First-principles data

Within N12, the (10-11) surface of Hf4C3 (space group R-3m) (8.5 Å film) is found to have a vacuum work function of 3.96 eV.
A neutral vacant Nb site (site 3 of 5) in Nb14RhTa (space group #123) (32 atoms/cell) was studied in r2SCAN, where its average outward displacement of the defect's nearest neighbors equals -0.113 Å and its maximum host-atom displacement equals 0.116 Å.
Within HSE12, AuBiCa2 (space group #225) (remark: doubtful: the gap is so narrow that the bands may be crossed or inverted) is found to have a calculated energy band gap of 0.04 eV.
Within LDA, a sheet of MnSeTe (space group #156) (2-layer-thick film) (remark: doubtful) is found to have a vacuum work function of 4.71 eV.
YLuNi2In4 (space group Amm2) was studied in r²SCAN+rVV10, where its density of electronic states g(E) within roughly 0.4 eV on either side of the Fermi level equals 0.411 states/eV per atom and its enthalpy of mixing ΔH_mix from the Cmcm end members YNiIn2 and LuNiIn2 equals 0.850 meV per atom.
Within HSE06, the AgIn4(100) surface (space group #87) (film 10.3 angstroms in thickness) is found to have a vacuum work function of 4.04 eV.
Within HSE06, the La6P5S(010) surface (space group #12) (film 6.3 angstroms in thickness) is found to have a vacuum work function of 3.21 eV.
Within PBEsol, the (110) surface of Hf2Nb2CN3 (space group P2/m) (8.0 Å film) is found to have a vacuum work function of 3.65 eV.
Within r2SCAN, substitutional Nb on the Mg site in magnesium acetylide (space group #136) (1/16 substitution) is found to have a substitution energy of 1.29 eV.
Substitutional Bi on the Pb site (next to 6 Te) in Pb3SeSn3Te5 (space group #10) (1/6 substitution) was studied in r2SCAN, where its lattice constant a equals 7.829 Å, its b-axis lattice constant equals 4.532 Å, its unit-cell edge length c equals 11.05 Å, its average distance from the dopant site to its 6 nearest neighbors equals 3.176 Å and its lattice volume change on a per-atom basis equals -0.110 %.
A neutral Sb-on-Pd antisite (site 1 of 5) in Pd12Au3Sb (space group P4/mmm) (32-atom cell, from the pure elements) was studied in PET-OMat-S (machine-learned potential), where its formation enthalpy equals -1.28 eV.
A sheet of GaInSTe (space group #160) (layer count 1) was studied in HSE06+D3 (remark: doubtful), where its valence band maximum below the vacuum level equals 6.44 eV.
A neutral Ca interstitial in CaO4Ru (space group #141) (48 atoms/cell) was studied in r2SCAN, where its calculated HOMO-LUMO energy gap ΔE_HL equals 0.266 eV.
Ni2P2U (space group #139) was studied in PBEsol, where its lattice constant a equals 3.709 Å and its unit-cell edge length c equals 9.851 Å.
A neutral vacant Ga site (site 5 of 5) in As3Ga5InSb3 (space group #25) (24-atom simulation cell, with respect to the elemental phases) was studied in LDA (remark: doubtful: it includes the strain energy of another functional's geometry), where its formation enthalpy equals 3.27 eV.
A neutral Ag vacancy in Y3Au2Ag (space group P4/mmm) (24-atom cell) was studied in r2SCAN, where its density of electronic states g(E) within roughly 0.4 eV on either side of the Fermi level equals 0.685 states/eV per atom.
Ga3Pt4SiY2 (space group #21) was studied in HSE12s, where its density of electronic states g(E) within roughly 0.4 eV on either side of the Fermi level equals 0.322 states/eV per atom.
Sn substituting for Al in Rh3Ga2Al2 (space group R-3m) (1 in 8) was studied in PBEsol, where its substitution energy equals 1.17 eV.
Within r²SCAN+SOC, a neutral Se-on-Cu antisite defect in a sheet of Cu2Sb2Se5 (36-atom simulation cell, with respect to the elemental phases) (remark: doubtful: it includes the strain energy of another functional's geometry) is found to have a formation enthalpy of 0.93 eV.
Within r²SCAN+D3(BJ)-ATM, the La2Pd6Sn(10-11) surface (space group #164) (film 15.4 angstroms in thickness) is found to have a vacuum work function of 2.76 eV.
Within HSE06, a neutral O interstitial in Mg8In (space group I4/mmm) (27-atom cell) is found to have a density of electronic states g(E) within roughly 0.4 eV on either side of the Fermi level of 0.355 states/eV per atom.
AgAuS8Sc2Sn2 (space group #44) was studied in TPSSh, where its enthalpy of mixing ΔH_mix from the Imma end members ScAgSnS4 and ScAuSnS4 equals 0.066 meV per atom.
Rh substituting for Bi in rhombohedral BiAlO3 (space group R3c) (1 in 8) was studied in PBEsol, where its substitution energy equals 3.08 eV.
Within r²SCAN+rVV10, the Pd2SiY(10-10) surface (space group #194) (film 3.7 angstroms in thickness) is found to have a density of electronic states g(E) within roughly 0.2 eV on either side of the Fermi level of 0.567 states/eV per atom.